DFT results

HSE06 predicts that a palladium substitutional on hafnium (PdHf) in baddeleyite-type hafnia (charge -3, spin 1/2, about C1 symmetry, nucleus: O with 2 Hf at 1.95 to 2.02 Å and 1 Pd at 2.15 Å, 2.15 Å from the atom with the most spin) has a local p-channel spin population (PAW-sphere projection) of 0.036 electrons.

HSE06 gives a hafnium–vacancy defect pair (HfAl–VAl) in w-aluminum nitride (charge +1, spin 3/2, about Cs symmetry, nucleus: N with 3 Al at 1.89 to 1.94 Å, 3.54 Å from the atom with the most spin) (remark: the ground state is unsure) a local p-channel spin population (PAW-sphere projection) of 0.510 electrons.

HSE06 predicts that Pd on Ti's site in rutile TiO2 (P42/mnm) (charge +2, spin 1, about Cs symmetry, nucleus: O with 3 Ti at 1.93 to 2.10 Å, 2.69 Å from the atom with the most spin) (remark: a lower, rearranged state exists) has a local p-channel spin population (PAW-sphere projection) of 0.064 electrons.

HSE06 gives a boron–vacancy defect pair (BMg–VO) in rock-salt magnesium oxide (charge 0, spin 1/2, about Cs symmetry, nucleus: O with 5 Mg at 1.96 to 2.05 Å, 2.81 Å from the atom with the most spin, mean of 2 alike) a local p-channel spin population (PAW-sphere projection) of 0.020 electrons.